Computed values

[optB88-vdW//rev-vdW-DF2] Al–H bond cleavage AlH* → Al* + H* on the Al/Ir-terminated (110) face of IrAl (remark: the same calculation in rev-vdW-DF2 missed its lab check; an earlier saddle may be higher; only an estimate, as no saddle converged): activation energy from the adsorbed reactant = 0.44 eV
[RPBE//rev-vdW-DF2] Ta(N(CH₃)₂)(NH₂)* dissociation to Ta(NH₂)* + N(CH₃)₂* on ε-TaN(10-11) (N-terminated): activation energy from the adsorbed reactant = 1.11 eV
[optB88-vdW//rev-vdW-DF2] bond-breaking step that turns adsorbed SiClCH₂CHCH₂ into adsorbed SiCH₂CHCH₂ plus chlorine adatom on Co/Si-terminated CoSi(100) (remark: the same calculation in rev-vdW-DF2 missed its lab check; close to its periodic image, so may depend on the cell's size): activation energy from the adsorbed reactant = 0.37 eV
[RPBE//rev-vdW-DF2] the reaction Ti(HF)(NH)F* → Ti(NH)F* + HF* on N/Ti-terminated TiN(100) (remark: freeing the products takes more than this barrier; a reactant or product has no intact minimum): activation energy from the adsorbed reactant = 0.09 eV
[optB88-vdW//rev-vdW-DF2] the reaction N(CH3)2* → CH3NCH2* + H* on Mo(110) (remark: the same calculation in rev-vdW-DF2 missed its lab check): activation energy from the adsorbed reactant = 0.78 eV
[rev-vdW-DF2] reaction OH* → H* + O* on Si-terminated tetragonal MoSi2(112) precovered with 12.1 O per nm², surface cell area 1.24 nm² (remark: this method missed its lab check on clean surfaces' barriers; the surface itself rearranges; the layer rearranges into a higher form than its reference, and a lower one may exist; the layer has a lower arrangement that the search missed; the barrier may be too high, as the path starts above the reactants' lowest state; may include a further rebuilding of the surface): activation energy from the adsorbed reactant = 1.95 eV, Ea of the reverse step, with the products adsorbed apart as the reference = 1.24 eV
[RPBE//rev-vdW-DF2] reaction CHOH* → CH* + OH* on Ir(111) precovered with 7.8 CH per nm², surface cell area 1.03 nm²: activation energy from the adsorbed reactant = 0.94 eV, Ea of the reverse step, with the products adsorbed apart as the reference = 0.84 eV, transition-state energy relative to that on the clean surface, both referenced to the gas phase = 0.69 eV
[optB88-vdW//rev-vdW-DF2] decomposition of surface-bound SiC into carbon and Si adatoms on Rh(111) (remark: the same calculation in rev-vdW-DF2 missed its lab check): activation energy from the adsorbed reactant = 0.20 eV
[optB88-vdW//rev-vdW-DF2] RuH(PF₂)(PF₃)(a) → Ru(PF₂)(PF₃)(a) + H(a) on the Ru(0001) facet (remark: the same calculation in rev-vdW-DF2 missed its lab check): activation energy from the adsorbed reactant = 0.25 eV
[r2SCAN+rVV10//rev-vdW-DF2] the reaction Al(CH3)3Cl* → Al(CH3)2Cl* + CH3* on W(110) (remark: the same calculation in rev-vdW-DF2 missed its lab check; a bond is so stretched that an adsorbate may be little more than its pieces; the barrier may be far too high, as the path may not begin at the reactant's lowest pose; the path may not begin at the reactant's pose): activation energy from the adsorbed reactant = 1.74 eV
[RPBE//rev-vdW-DF2] elementary step SiF₃I* + * → SiF₂I* + F* on C54-TiSi₂(111) with Si termination (remark: a lower path, on which other bonds change too, may exist; only an estimate, as no saddle converged; the reactant is unbound in this method, so this means little): activation energy from the adsorbed reactant = 0.94 eV
[r2SCAN+rVV10//rev-vdW-DF2] elementary step SiI₃N(C(CH₃)(NCH₃))(CH₃)* → SiI₃* + Me-amd* on the silicon-terminated (111) surface of CoSi₂, Me-amd: N,N'-dimethylacetamidinate (remark: the same calculation in rev-vdW-DF2 missed its lab check; a lower, chelated state may have been missed; only an estimate, as no saddle converged): activation energy from the adsorbed reactant = 0.60 eV
[optB88-vdW//rev-vdW-DF2] SiF₂CH₃* ⟶ SiFCH₃* + F* dissociation on the mixed Ru/Si-terminated (110) facet of RuSi (CsCl type) (remark: the same calculation in rev-vdW-DF2 missed its lab check): activation energy from the adsorbed reactant = 0.68 eV
[rev-vdW-DF2] the reaction CHCHCCCH* → CHCHCCC* + H* on Ni/Si-terminated NiSi(111) (remark: this method missed its lab check): activation energy from the adsorbed reactant = 1.98 eV
[r2SCAN+rVV10//rev-vdW-DF2] bond-breaking step that turns adsorbed AlH₃Cl into adsorbed AlH₃ plus chlorine adatom on Al/Rh-terminated RhAl(110) (remark: the same calculation in rev-vdW-DF2 missed its lab check): activation energy from the adsorbed reactant = 0.53 eV
[rev-vdW-DF2] the reaction CH3CH(CH3)NCCH2* → CH3CH(CH3)N* + CH2C* on Al/Ni-terminated NiAl(110) (remark: this method missed its lab check): activation energy from the adsorbed reactant = 1.01 eV, apparent activation energy relative to the gas-phase reactant = -0.84 eV
[RPBE//rev-vdW-DF2] the reaction SiBr2Cl2* → SiBrCl2* + Br* on Si-terminated TiSi(210) (axes b < c < a) (remark: the saddle is mainly another motion than the bond's breaking; the reactant is unbound in this method, so this means little): activation energy from the adsorbed reactant = 0.29 eV
[rev-vdW-DF2] the reaction AlH2(N(CH3)2)* → AlH(N(CH3)2)* + H* on Al-terminated θ-CuAl2(001) (remark: this method missed its lab check): activation energy from the adsorbed reactant = 0.75 eV, apparent activation energy relative to the gas-phase reactant = -1.52 eV
[optB88-vdW//rev-vdW-DF2] the reaction AlBrI3* → AlI3* + Br* on Al-terminated Al3Ti(110) (remark: the same calculation in rev-vdW-DF2 missed its lab check): activation energy from the adsorbed reactant = 0.91 eV
[optB88-vdW//rev-vdW-DF2] splitting of CCHCHCCHC* into co-products CCHCHC* and CHC* on the (0001) face of cobalt (remark: the same calculation in rev-vdW-DF2 missed its lab check; the saddle has no imaginary mode on a rigid slab; the barrier may be too low, as DFT didn't follow the whole path): activation energy from the adsorbed reactant = 1.01 eV
[rev-vdW-DF2] dissociation of adsorbed Ru(CO)₂ into adsorbed Ru(CO) and CO on the Al-terminated RuAl(100) surface (remark: this method missed its lab check): activation energy from the adsorbed reactant = 2.00 eV
[optB88-vdW//rev-vdW-DF2] the reaction cyclo[CH(SiI3)CHCHCHCH]* → (Cp)* + SiI3* on Si-terminated PtSi(011) (axes b < a < c) (remark: the same calculation in rev-vdW-DF2 missed its lab check): activation energy from the adsorbed reactant = 1.26 eV, apparent activation energy relative to the gas-phase reactant = -1.16 eV
[r2SCAN+rVV10//rev-vdW-DF2] cyclo[C(CH₂CH₃)CH₂CH₂CH₂CH]* → cyclo[C(CH₂CH₃)CH₂CH₂CHCH]* + H* on Ni-terminated δ-Ni₂Si(100) (axes b < a < c) (remark: the same calculation in rev-vdW-DF2 missed its lab check): activation energy from the adsorbed reactant = 0.87 eV, apparent activation energy relative to the gas-phase reactant = -1.01 eV
[rev-vdW-DF2] elementary step Sc(CH₃CH(CH₂)CH₃)I2* → ScI₂* + CH₃CH(CH₂)CH₃* over Al–Sc-terminated Al₃Sc(111) (remark: this method missed its lab check; the saddle is mainly another motion than the bond's breaking): activation energy from the adsorbed reactant = 0.68 eV